crystal  system  functional  remark  result
bare α-Al2O3(0001)  ordered monolayer of the sulfonic acid C18H38O3S (R-SO3H → RSO3* + H*, R = octadecyl, H* on a surface anion)  optB88-vdW on rev-vdW-DF2 geometries  this kind of calculation missed its lab check  packing density with the lowest energy per molecule among 2.56, 3.41 and 5.11 3.41 molecules/nm²
SiH3 adsorbed on Mo(110) precovered with 5.3 Cl per nm²  1.12 nm² cell  r2SCAN+rVV10//rev-vdW-DF2  the same calculation in rev-vdW-DF2 missed its lab check on clean surfaces; the layer rearranges into a higher form than its reference, and a lower one may exist  E_form using SiH4 gas and H2 gas as references -1.85 eV; ΔΔE_ads vs. clean surface (positive = weaker binding) 0.51 eV
neon–vanadium neutral-atom pair in isolation  state: lowest found, energy reference: free atoms  scalar-relativistic ωB97M-V  not checked against measurements  pair interaction energy at an interatomic distance of 0.9 Å 69.27 eV; pair interaction energy at an interatomic distance of 1 Å 46.36 eV; pair interaction energy at an interatomic distance of 1.1 Å 30.30 eV; pair interaction energy at an interatomic distance of 1.2 Å 19.32 eV; pair interaction energy at an interatomic distance of 1.3 Å 12.19 eV; pair interaction energy at an interatomic distance of 1.4 Å 7.695 eV
InGaZnO4 (amorphous, quench rate = 3 K/ps)  O atom (neighbours Ga at 1.86 Å (which has 3 O), Zn at 1.95 Å (4 O), Zn at 2.09 Å (5 O), In at 2.27 Å (6 O); 3.51 Å from the defect) at an O vacancy holding one H (charge 0; as H on metal; the missing O was bonded to 1 In, 1 Ga and 1 Zn; nearest metals Ga at 2.0 Å, In at 2.0 Å, Zn at 2.1 Å, Zn at 2.8 Å and Ga at 3.0 Å)  r²SCAN  not checked against measurements; a learned potential made the glass; it may ionize in a larger cell; this form is never the stable one in HSE06  Fermi contact coupling A_iso of ¹⁷O -44.8 MHz; ¹⁷O hyperfine principal value (smallest in magnitude) -37.4 MHz; ¹⁷O hyperfine tensor eigenvalue of second-largest magnitude -37.6 MHz; largest-magnitude principal component of the oxygen-17 hyperfine interaction -59.6 MHz
gas-phase ion-pair dissociation e⁻ + CoCl3 → CoCl2⁺ + Cl⁻ + e⁻  -  B2GP-PLYP-D3(BJ)//ωB97X-D3(BJ)  not checked against measurements  E_th (thermochemical, 0 K) 8.76 eV
MFM capacitor at 0 V (ferroelectric: tetragonal P4mm BaTiO3 (001), both electrodes: Rh (001))  17 cation planes thick, ending in BaO, fcc Rh strained to fit the film, abrupt single-domain model  RPBE on r2SCAN+rVV10 geometries  not checked against measurements; a band edge may be pinned at the Fermi level  electric field across the film thickness (negative when opposing the polarisation) 1.0 MV/cm
IrF6(ads) on Ir(211)  -  r2SCAN+rVV10//rev-vdW-DF2  the same calculation in rev-vdW-DF2 missed its lab check; some starts fell apart, so it may be short-lived  binding energy to the surface (negative if bound) -3.47 eV; formation energy (reference species: Ir(s), HF(g), H2(g)) 2.43 eV
gas-phase reaction Al(C2H5)2I → Al(C2H5)I + C2H5  -  ωB97M-V//PBE0-D3(BJ)  not checked against measurements  enthalpy of reaction at 298 K 324.0 kJ/mol
m-hafnia  carbon at the oxygen position next to nitrogen at the oxygen position (C_O–N_O), charge +1, on the O site with 3 Hf at 2.04 to 2.14 Å, atom: N with 1 C at 1.30 Å and 3 Hf at 2.12 to 2.65 Å, part of the defect  r2SCAN ΔSCF  such values missed their lab check  N 1s core-level binding energy shift relative to substitutional N on the O site in charge state -1 2.57 eV; N 1s BE shift due to initial-state effects, relative to the N-on-O defect at q = -1 2.49 eV; final-state component of the N 1s CLS (vs. N_O with q = -1) 0.08 eV
the reaction ZnF2* → ZnF* + F* on Rh(111)  -  harmonic transition-state theory on RPBE//rev-vdW-DF2  -  log10 of the forward rate constant in s⁻¹ at 200 °C 10.8; log10 of the forward rate constant in s⁻¹ at 300 °C 11.2; log10 of the forward rate constant in s⁻¹ at 400 °C 11.4; 300 °C reverse rate constant per site at unit coverages, log10(k/s⁻¹) 11.3; base-10 logarithm of the reactive sticking coefficient at 300 °C 0.0
gaseous Ta(NEtMe)  name: (ethylmethylamido)tantalum  ωB97X-D3(BJ)  -  r(Ta-N) 1.930 Å
HfO2:Sc,F (P21/c monoclinic) with 12.5% cation-site Sc and 6.25% anion-site F  cell and ions relaxed to zero stress, single Hf28Sc4O60F4 SQS cell  r²SCAN  not checked against measurements  shortest pseudocubic lattice parameter 5.125 Å; intermediate axis length of the pseudocubic unit cell 5.167 Å; max(a_pc, b_pc, c_pc) 5.301 Å